Simulation summary

formula & system & theory & remark & momentum-transfer cross section (at 100 eV) [Å²] & momentum-transfer cross section (at 300 eV) [Å²] & momentum-transfer cross section (at 1000 eV) [Å²] & momentum-transfer cross section (at 3000 eV) [Å²] \\
\hline
two-atom system of uncharged O and Re in free space & lowest electronic state found, classical scattering by the repulsive part of the potential, by centre-of-mass energy & scalar-relativistic CCSD(T) & not checked against measurements & 2.72 & 1.73 & 0.922 & 0.450 \\
an isolated pair of neutral Cu and Sr atoms & lowest electronic state found, classical scattering by the repulsive part of the potential, by centre-of-mass energy & scalar-relativistic LDA & not checked against measurements & 3.82 & 2.40 & 1.36 & 0.715 \\
two-atom system of uncharged C and Pd in free space & lowest electronic state found, classical scattering by the repulsive part of the potential, by centre-of-mass energy & scalar-relativistic r²SCAN & not checked against measurements & 2.33 & 1.44 & 0.707 & 0.310 \\
an isolated pair of neutral Zr and Ta atoms & lowest electronic state found, classical scattering by the repulsive part of the potential, by centre-of-mass energy & scalar-relativistic r²SCAN & not checked against measurements & 4.79 & 3.20 & 1.86 & 1.04 \\
two-atom system of uncharged Br and Kr in free space & lowest electronic state found, classical scattering by the repulsive part of the potential, by centre-of-mass energy & scalar-relativistic PBE0 & not checked against measurements & 4.75 & 2.83 & 1.48 & 0.775 \\
two-atom system of uncharged B and As in free space & lowest electronic state found, classical scattering by the repulsive part of the potential, by centre-of-mass energy & scalar-relativistic Hartree-Fock & not checked against measurements & 2.17 & 1.14 & 0.519 & 0.206 \\
two-atom system of uncharged Tc and Os in free space & lowest electronic state found, classical scattering by the repulsive part of the potential, by centre-of-mass energy & scalar-relativistic PBE0 & not checked against measurements & 4.73 & 3.26 & 1.96 & 1.10 \\
an isolated pair of neutral Si and Sr atoms & lowest electronic state found, classical scattering by the repulsive part of the potential, by centre-of-mass energy & scalar-relativistic ωB97M-V & not checked against measurements & 3.99 & 2.26 & 1.07 & 0.498 \\
two-atom system of uncharged Br and In in free space & lowest electronic state found, classical scattering by the repulsive part of the potential, by centre-of-mass energy & scalar-relativistic MP2 & not checked against measurements & 4.83 & 3.07 & 1.73 & 0.902 \\
two-atom system of uncharged K and Co in free space & lowest electronic state found, classical scattering by the repulsive part of the potential, by centre-of-mass energy & scalar-relativistic ωB97M-V & not checked against measurements & 3.00 & 1.80 & 0.974 & 0.470 \\
two-atom system of uncharged Cr and Nb in free space & lowest electronic state found, classical scattering by the repulsive part of the potential, by centre-of-mass energy & scalar-relativistic MP2 & not checked against measurements; less sure, as one determinant describes the pair poorly; far from CCSD(T), as second order isn't enough & 3.48 & 2.33 & 1.34 & 0.684 \\
an isolated pair of neutral H and Se atoms & lowest electronic state found, classical scattering by the repulsive part of the potential, by centre-of-mass energy & scalar-relativistic Hartree-Fock & not checked against measurements & 0.922 & 0.395 & 0.138 & 0.0438 \\